Calculated properties

DFT-PBEsol predicts that Ge3SiO8 (space group P2/m) (at 10 GPa) has a mh* (harmonic average over directions) of 1.227 m_e. DFT-PBEsol predicts that Al2In3P3As2 (space group Cm) (+1.5% biaxial strain in the (001) plane) has a mh* (harmonic average over directions) of 0.173 m_e, a strain-induced change in total energy of 3.767 meV per atom and a ⟨σ∥⟩ (tension positive) of 1.657 GPa. DFT-PBEsol predicts that Zn3MgO4 (space group Amm2) (-2% uniaxial strain along [100]) has a mh* (harmonic average over directions) of 0.602 m_e, a strain-induced change in total energy of 1.912 meV per atom and a uniaxial stress σ (positive in tension) of -2.434 GPa. DFT-PBEsol gives a 2D sheet of WS2 (+0.5% biaxial strain in its plane) a mh* (harmonic average over directions) of 0.400 m_e, a strain-induced change in total energy of 0.739 meV per atom and an average in-plane stress (tensile positive) of 0.920 N/m. DFT-r2SCAN gives YSc4N5 (space group R-3m) a mh* (harmonic average over directions) of 0.355 m_e. r2SCAN+D4 predicts that S (space group P3221) (+1.5% biaxial strain in the (0001) plane, other dimensions held) has a mh* (harmonic average over directions) of 1.532 m_e, a strain-induced change in total energy of 0.553 meV per atom and a ⟨σ∥⟩ (tension positive) of 0.329 GPa. DFT-PBEsol predicts that t-ZrO2 (remark: doubtful) has a mh* (harmonic average over directions) of 1.545 m_e. vdW-DF-cx predicts that In4TeSe2S (space group P3m1) (remark: doubtful: the gap is so narrow that the bands may be inverted) has a mh* (harmonic average over directions) of 0.384 m_e.